Simulation summary

compound, symmetry, case, theory, remark, isotropic ¹³C hyperfine coupling constant [MHz], ¹³C anisotropic hyperfine parameter b (A∥ = a + 2b) [MHz]
4H-SiC, P63mc, "Si on C's site next to interstitial F, 4H polytype, charge 0, spin 1/2, on the hexagonal site of C, about Cs symmetry, nucleus: C with 4 Si at 1.85 to 1.91 Å, 3.19 Å from the atom with the most spin, mean of 2 alike", r²SCAN on HSE06 geometries, this charge is never the stable one; in a test radical the isotropic part was over 25% off the all-electron value, 10.8, 4.86